Calculated properties

SrZrO₃ perovskite, stress-free, space group Pnma, pseudocubic axes a ≤ b ≤ c, single domain at 0 K and fixed strain by LDA → static κ along the a axis 35.4, b-axis static k value 31.5, c-axis static dielectric constant 31.5
AgNbO₃ perovskite, stress-free, space group P21/c, pseudocubic axes a ≤ b ≤ c, single domain at 0 K and fixed strain by r2SCAN+rVV10 with PBEsol's Born charges and ε∞ (remark: this method missed its lab check) → static κ along the a axis 81.9, b-axis static k value 81.9, c-axis static dielectric constant 38.5
YScO₃ perovskite, stress-free, space group Pnma, pseudocubic axes a ≤ b ≤ c, single domain at 0 K and fixed strain by LDA → static κ along the a axis 22.6, b-axis static k value 22.6, c-axis static dielectric constant 30.8
LaAlO₃ perovskite, stress-free, space group Imma, pseudocubic axes a ≤ b ≤ c, single domain at 0 K and fixed strain by PBEsol → static κ along the a axis 26.1, b-axis static k value 27.0, c-axis static dielectric constant 27.1